Computed values

According to ωB97M-V//ωB97X-D3(BJ), gaseous GeMe2(NEt2) (name: (diethylamido)dimethylgermanium) (remark: not checked against measurements) has an EA (adiabatic) of 1.34 eV.
According to rev-vdW-DF2, the reaction Ta(N(CH3)2)* → Ta(CH3NCH2)* + H* on Si-terminated TaSi2(10-12) (remark: the barrier may be too low, as DFT didn't follow the whole path) has a carbon-hydrogen distance in the activated complex (bond being broken) of 1.75 angstrom, a magnitude of the TS imaginary frequency with the slab atoms held fixed of 804 cm⁻¹, a net QTAIM charge on the adsorbate in the transition state of 0.54 e and a ZPE correction to the forward barrier of -0.17 eV.
At the HSE06 on r2SCAN+rVV10 geometries level, layered hexagonal (held flat) Al0.67Sc0.33N with B on 8.33% of the cation sites (clamped to the wurtzite phase's (0001) plane at -3% biaxial strain, one quasi-random Al28Sc16B4N48 cell) (remark: this method missed its lab check) shows a theoretical E_g (counting any defect levels) of 3.36 eV.
At the r2SCAN on r2SCAN+rVV10 geometries level, a surface W atom (bonded to H and 10 W, and to C of the adsorbate; level with the adsorbate-free surface's top heavy atom) beside the adsorbed product of the step AlMe3 → AlMe2* + Me* on bare W(110) surface (coverage 0.88 per nm²) (remark: the product may have lower forms) shows a W Bader charge (ground state) of 0.13 e and a Bader atomic charge q(W) in the core-hole final state, hole charge counted of -0.45 e.